DFT results

MnNiPd2 [P4/mmm] | r2SCAN | Mn 3d projected DOS at the Fermi level (states/eV per Mn atom) 0.24 | Ni 3d projected DOS at the Fermi level (states/eV per Ni atom) 1.00 | Pd 4d projected DOS at the Fermi level (states/eV per Pd atom) 0.34
YAg2SnSe4 [P2/m] | r2SCAN | Ag 4d projected DOS at the Fermi level (states/eV per Ag atom) 0.043 | Y 4d projected DOS at the Fermi level (states/eV per Y atom) 0.11 | Sn 5s projected DOS at the Fermi level (states/eV per Sn atom) 0.30 | Sn 5p projected DOS at the Fermi level (states/eV per Sn atom) 0.054 | Se 4p projected DOS at the Fermi level (states/eV per Se atom) 0.16